First-principles data

When HfZr₂MoN₄ in Pmmm is calculated with SevenNet-l3i5 (machine-learned potential), the lowest optical-branch frequency at the BZ center (negative for an imaginary mode) is -107.7 1/cm.

When zirconium dioxide in C2/m is calculated with DFT (PBEsol), the lowest optical-branch frequency at the BZ center (negative for an imaginary mode) is 95.42 1/cm, the direction-averaged lattice contribution to the thermal conductivity at 300 K is 8.256 W/mK and the isotropic average of the lattice thermal conductivity tensor at 300 K in the absence of isotopic disorder is 8.301 W/mK. In experiments on ZrO2 (cubic fluorite, Fm-3m), the thermal conductivity is 2.09 W/(m K).